DFT results

Crystal  Space group  System  Functional  Ionization potential (IP) [eV]
ordered Hg0.5Zn0.5S(11-20)  P3m1, No. 156  thickness t = 7.9 Å  HSE06@PBE  6.59